Computed values

Calculations on a surface Ge atom (bonded to 3 Ge, and to Al of the adsorbate; 0.3 Å below the adsorbate-free surface's top heavy atom) beside intact adsorbed AlMe2Cl on bare Ge(100) in the p(2×2) buckled-dimer reconstruction (coverage 0.78 per nm²) with r²SCAN+rVV10 (remark: at best metastable, as a reacted form is lower) yield a smallest bond length d(Ge–Ge) of 2.47 Å, a length of the longest germanium–germanium bond of 2.49 Å and a substrate–adsorbate bond distance d(Ge–Al) of 2.56 Å.